{"compound": "Sr2Cu(100)", "space_group": "I4/mcm", "system": "11.4 Å thick", "method": "HISS", "remark": "doubtful: the cells may differ in a second way, such as a distortion that only some of them made, so their differences needn't come from the stated change", "E_vac − EF [eV]": 2.5}
{"compound": "HfVZrCrN4", "space_group": "Pmm2", "method": "DFT-PBEsol", "remark": "doubtful: the cell and its end members may not have kept one structure", "mixing enthalpy with respect to Pmmm Hf2ZrCrN4 and Pmmm V2ZrCrN4 [meV/atom]": -6.874}
{"compound": "Cs4MgAsP", "space_group": "R3m", "method": "WC", "mean atomic volume [Å3/atom]": 44}
{"compound": "Ti2MoAl", "system": "(110)-oriented slab, ~14 Å thick, outermost Ti replaced by W", "method": "HSEsol", "calculated band-gap energy [eV]": 0.0}